formula	symmetry	method	real part of the dielectric function at 633 nm	imaginary relative permittivity (2nk) at 633 nm
GaCoEr	#62	r2SCAN	2.6	17
GaPd6Sr2P	#166	r2SCAN	0.90	17
AlRuHfSc	#99	r2SCAN	13	29
AlFe4Y	#216	r2SCAN	-0.84	19